DFT results

Formula	Space group	Case	Theory	Remark	E_vac − E_F [eV]	observed
Fe3B4	Immm	(010) surface, 5.9 Å film	PBEsol	-	5.5	-
palladium	R3̄m, no. 166	(0001) slab, film 4.5 angstroms in thickness	MS1	-	5.1	Pd (Fm-3m): work function = 5 eV (photoelectric)
Zr₆N₂O	Pnnm, no. 58	(001) slab, film 14.6 angstroms in thickness	LDA	-	3.3	-
Nb₂Co₃Zn₂	R3̄m, no. 166	(112̄0) slab, film 10.5 angstroms in thickness	PBEsol	-	4.4	-
Ti₂ZnGe₃	Amm2, no. 38	(110) slab, film 7.7 angstroms in thickness	PBEsol	-	4.3	-
Y₆In₂N	Fm3̄m, no. 225	(111) slab, film 11.1 angstroms in thickness	r2SCAN+D3(BJ)-ATM	-	3.6	-
Rh3Pt7	-	(100) film, about 14 Å thick ({110} on the underlying cubic axes)	HSE06	-	4.8	-
LaAg₈Te₆	R3̄, no. 148	(101̄1) slab, film 12.6 angstroms in thickness	HISS	-	5.7	-
BaAu₂SnSb	I4̄m2, no. 119	(100) slab, film 4.7 angstroms in thickness	r2SCAN+D3(BJ)-ATM	-	3.5	-
Y4Ge2N	I4/mmm	(001) surface, 7.5 Å film	r²SCAN	-	2.7	-
YRh₂PdGa₄	R3̄m, no. 166	(112̄0) slab, film 10.5 angstroms in thickness	HSE06	-	4.4	-
Fe₂CoNi₃	Cmmm, no. 65	(010) slab, film 20.9 angstroms in thickness	r2SCAN+rVV10	-	4.8	-
MgMnGe	P4/nmm, no. 129	(100) slab, film 5.7 angstroms in thickness	r²SCAN	doubtful	4.2	-
CoAuSn₄	-	slab model of the (101̄0) surface, thickness ≈ 8 Å, indexed as {211} in the underlying cubic cell, Bi substituted for the outermost Sn	HSE06	doubtful: a label or description may not fit the structure that was computed	4.3	-
Ta₃WMo₂	P4/mmm, no. 123	(101) slab, film 6.1 angstroms in thickness	HSE06	-	3.9	-
BaGaAl	P6̄m2, no. 187	(112̄0) slab, film 8.9 angstroms in thickness	SCAN+rVV10	-	3.1	-